First-principles data

According to ωB97M-V//ωB97X-D3(BJ), the gas-phase ligand exchange Ru(Me-amd)2(CO)2 + Si2H6 → RuH(Me-amd)(CO)2 + CH3NC(CH3)N(CH3)SiH2SiH3 (Me-amd: N,N'-dimethylacetamidinate) has an Eckart κ(T) for the highest transition state at T = 100 °C of 1, an Eckart κ(T) for the highest transition state at T = 200 °C of 1, an Eckart κ(T) for the highest transition state at T = 300 °C of 1 and an Eckart κ(T) for the highest transition state at T = 400 °C of 1.